Compound, Case, Method, Remark, NQCC C_Q for ¹⁷O [MHz]
low-density amorphous InGaZnO₄ (5.53 g/cm³), "O atom (bonded to 1 In, 1 Ga and 1 Zn; 3.36 Å from the defect) at interstitial H (charge -1; as H on metal; nearest metals In at 1.7 Å, Zn at 2.7 Å, In at 2.7 Å, Zn at 3.9 Å and Ga at 3.9 Å)", LAK on r²SCAN geometries, "such values missed their lab check; a learned potential made the glass; usually not the lowest form at this charge; includes a lasting rearrangement of the glass; the sign means little, as η is near 1", 4.79